First-principles data

compound & case & theory & remark & BE(Ta 4f7/2) relative to the Fermi edge with single-line experimental calibration [eV] \\
\hline
distorted cubic TaN(100) without adsorbates & surface Ta atom (bonded to 5 N, and to N of the adsorbate; 0.3 Å below the adsorbate-free surface's top heavy atom; Ta-N 2.21 to 2.48 Å, Ta-adsorbate N 1.99 Å; one of 2 alike) beside reacted W(NtBu)2(NMe2)2 (split into C10H24N3W (on N and Ta) and C2H6N (on Ta)), coverage 0.65 per nm² & r2SCAN ΔSCF on r2SCAN+rVV10 geometries & its lab check passed, but had no case like this; the thin slab distorts; the surface is metastable, as it has a lower form; the slab is probably too thin, so it may be 0.4 eV off; its calibration, in a metal, may not carry over; other products may be lower & 24.15 \\